DFT results

[hybrid DFT (HSE06)] 3C-GaP, Pt dopant on a Ga site, charge -2, spin 1/2, about Cs symmetry, nucleus: P with 4 Ga at 2.35 to 2.38 Å, 5.88 Å from the atom with the most spin (remark: the isotropic part lacks core polarization): ³¹P HFC Axx (principal value of smallest magnitude) = 33.8 MHz, middle principal phosphorus-31 HFC value by magnitude = 34.4 MHz, ³¹P HFC Azz (principal value of largest magnitude) = 46.8 MHz